Calculated properties

MnO8Pd3 in R-3m (at 600 K) was studied in DFT-r2SCAN, where its phonon thermal conductivity along the a axis equals 28 W/m-K, its lattice thermal conductivity κl in the b direction equals 28 W/m-K and its lattice thermal conductivity along [001] equals 27 W/m-K.
SrIr2P2 in P3221 (at 600 K) was studied in DFT-r2SCAN, where its phonon thermal conductivity equals 3.2 W/m-K, its κL (isotopically pure) equals 3.3 W/m-K, its κ_lat (grain size 100 nm) equals 2.3 W/m-K, its lattice thermal diffusivity αL equals 1.5 mm²/s, its CV equals 2.16 MJ/(m³ K) and its heat-capacity-weighted anharmonic linewidth-to-frequency ratio in percent equals 1.7.
Within DFT-r2SCAN, Na2O7P2Pd in C2/c (at 300 K) is found to have a phonon thermal conductivity of 2.0 W/m-K, a κL (isotopically pure) of 2.0 W/m-K, a κ_lat (grain size 100 nm) of 1.7 W/m-K, a lattice thermal diffusivity αL of 0.92 mm²/s, a CV of 2.19 MJ/(m³ K) and a heat-capacity-weighted anharmonic linewidth-to-frequency ratio in percent of 3.0.
Within r²SCAN+rVV10, ClCuSeTe in P21/c (at 300 K) is found to have a phonon thermal conductivity along the a axis of 1.8 W/m-K, a lattice thermal conductivity κl in the b direction of 1.4 W/m-K and a lattice thermal conductivity along [001] of 1.0 W/m-K.
AlLaO3 in Imma (at 600 K) was studied in DFT-r2SCAN, where its phonon thermal conductivity along the a axis equals 5.9 W/m-K, its lattice thermal conductivity κl in the b direction equals 5.2 W/m-K and its lattice thermal conductivity along [001] equals 5.7 W/m-K.
ordered Mg0.5Zn0.5Te in R3m (at 300 K) was studied in r²SCAN+rVV10, where its phonon thermal conductivity along the a axis equals 9.9 W/m-K, its lattice thermal conductivity κl in the b direction equals 9.9 W/m-K and its lattice thermal conductivity along [001] equals 9.0 W/m-K.
Ba3ClGaS4 in Pnma (at 300 K) was studied in r²SCAN+rVV10, where its phonon thermal conductivity along the a axis equals 0.75 W/m-K, its lattice thermal conductivity κl in the b direction equals 0.90 W/m-K and its lattice thermal conductivity along [001] equals 0.78 W/m-K.
BaO2Zn in Pnma (at 300 K) was studied in DFT-r2SCAN, where its phonon thermal conductivity equals 3.9 W/m-K, its κL (isotopically pure) equals 3.9 W/m-K, its κ_lat (grain size 100 nm) equals 2.9 W/m-K, its lattice thermal diffusivity αL equals 1.8 mm²/s, its CV equals 2.21 MJ/(m³ K) and its heat-capacity-weighted anharmonic linewidth-to-frequency ratio in percent equals 3.8.